Calculated properties

We ran PBE on HgPb2 in I4/mcm (on the lattice of RhPb2) and found that its density of states within about 0.2 eV of the Fermi level is 0.388 states/eV per atom.